Simulation summary

monoclinic Zr3S5Se in Cm, monoclinic
functional: rev-vdW-DF2
calculated direct band gap: 0.813 eV

Ag2CdGeTeSe3 in Cm
functional: PBEsol
calculated electronic band gap: 0.00 eV

SbNS2F6 in C2/m
functional: r2SCAN+D3(BJ)
volume: 16.4 Å³ per atom

rhombohedral Sn3NiHf2 in R-3m, rhombohedral
functional: LAK
E_form: 0.09 eV/atom

tetragonal In3AgAs2S2 in P-4m2, tetragonal, under 1.5 GPa pressure
functional: optPBE-vdW
volume: 27.0 Å³ per atom

Be5Ti in P6/mmm, on the lattice of Be5Hf
functional: r2SCAN
c-axis resistivity–mean free path product: 20.55 10⁻¹⁶ Ω m²

monoclinic Ag2Lu2Ba2SeS5 in Cm, monoclinic
functional: DD-RSH-CAM
calculated electronic band gap: 2.41 eV

BaLaZr2O6 in P4/mmm
functional: HSE06
volume: 14.4 Å³ per atom

tetragonal GeSi4 in I-4m2, tetragonal, under 1 GPa pressure
functional: HSE06
softest optical mode frequency at q = 0 (negative if unstable): 88.92 cm^-1

rhombohedral PbLu2Br2 in R-3m, rhombohedral
functional: r2SCAN+D3(BJ)
remark: without LO-TO splitting
highest optical phonon frequency at Γ: 156 cm^-1

orthorhombic InSbSe3 in Cmc21, orthorhombic, +3% [100] uniaxial strain
functional: r2SCAN+D3(BJ)
longest Se–neighbour distance in the first coordination sphere: 3.070 Å
average transverse strain: -1.261 %

tetragonal HgCdSe2 in P4/mmm, tetragonal
functional: mBEEF
volume: 23.5 Å³ per atom